Calculated properties

With PET-OMAD-S (machine-learned potential), we obtain for AgSr2 [C2/m] a lowest optical phonon frequency at Γ (imaginary shown as negative) of 48.95 cm⁻¹.
With LDA, we obtain for InRhRuHf [F-43m] a mean density of states in a window of roughly ±0.4 eV centred on E_F of 0.205 states/eV per atom.
Calculations on PbSi8C [Cm] with WC yield a mean density of states in a window of roughly ±0.4 eV centred on E_F of 0.193 states/eV per atom.
Calculations on InCu4Au4 [I4/m] with PET-OMat-S (machine-learned potential) (remark: doubtful: it relaxed to a cell whose proportions differ from the given one's by over 8%; without LO-TO splitting) yield a top zone-centre optical mode of 200 cm⁻¹.